Calculated properties

Compound	Case	Method	Remark	Result
perovskite SrTiO3 with 1 Y for Ti and 1 F for O in 4 formula units	lowest arrangement found, stress-free, space group P1	r²SCAN+rVV10	not checked against measurements	effective coordination number of Ti 5.2; largest displacement of Ti from its ideal site 0.22 Å; mean bond length of Y 2.192 Å; shortest bond of Y 2.157 Å; effective coordination number of Y 6; largest displacement of Y from its ideal site 0.10 Å
Ti-substituted Pca2₁ ZrO₂, 6.25% of cation sites	(001) film, equibiaxial strain +3%, one SQS realization, cell contents Zr₃₀Ti₂O₆₄	r²SCAN+rVV10	-	effective coordination number of Ti 5.2; mean bond length of Ti 1.966 Å; effective coordination number of Zr 6.2; mean bond length of Zr 2.145 Å; effective coordination number of O 3.1; mean bond length of O 2.132 Å